Calculated properties

CdZn₂S₂Te (space group P3m1, No. 156), neutral sulfur vacancy defect (next to 1 Cd and 3 Zn), 24-atom cell, from the pure elements; LDA (remark: doubtful: it includes the strain energy of another functional's geometry); ΔEf: 3.4 eV
Mn₁₀B₄GaGe (space group I422, No. 97); PET-OMat-S (machine-learned potential); bulk modulus K: 161 GPa
CaY₄Rh₅(101) surface (space group P4/mmm, No. 123), 10.0 Å film; LDA; mean density of states in a window of roughly ±0.2 eV centred on EF: 0.590 states/eV per atom
Hf₃TiPt₆Ni₆ (space group Fmm2, No. 42); r²SCAN; formation energy per atom: -0.8 eV/atom
Ga6N2P3As (space group P3m1), neutral N vacancy (site 1 of 2), 36-atom cell; GGA-PBEsol (remark: doubtful); net spin magnetisation per cell: 0.373 μ_B; maximum local spin moment: 0.029 μ_B
Ti2TaNbN4 (space group I4/mmm), (100) surface, 8.6 Å film; r²SCAN; surface formation energy: 1.4 J m⁻²
RhPt₈Pd₂(001) surface (space group C2/m, No. 12), 11.9 Å film; HSE; mean density of states in a window of roughly ±0.2 eV centred on EF: 1.144 states/eV per atom
TaNbV₁₀ (space group C2/m, No. 12); GGA-PBEsol; longitudinal wave velocity of the polycrystalline aggregate: 5.579 km s⁻¹; polycrystalline transverse sound velocity: 2.209 km s⁻¹; Debye temperature from elastic constants: 310.9 K
B4PN3 (space group Imm2); HSE; direction-averaged hole mass mh (harmonic mean): 0.765 m₀
LaO₃ (space group Cmcm, No. 63); TM; mean density of states in a window of roughly ±0.2 eV centred on EF: 0.167 states/eV per atom
Mo₄S₅SeTe₂ (space group Pm, No. 6), neutral lithium interstitial, 24-atom cell; r²SCAN+D3(BJ); largest host-atom relaxation distance: 0.213 Å
CsBi2F7 (space group Cmmm), (100) surface, 10.9 Å film; HISS; computed electronic band gap: 5.4 eV